First-principles data

Ti<sub>Si</sub> in c-Si (charge -1, spin 1/2, about D2d symmetry, nucleus: Si with 4 Si at 2.34 to 2.36 Å, 3.87 Å from the atom with the most spin, mean of 4 alike) was studied in HSE06 (remark: sensitive to the k-mesh; the isotropic part lacks core polarization), where its isotropic hyperfine interaction with the ²⁹Si nucleus equals -0.99 MHz and its ²⁹Si anisotropic hyperfine parameter b (with A∥ = a + 2b) equals -0.15 MHz.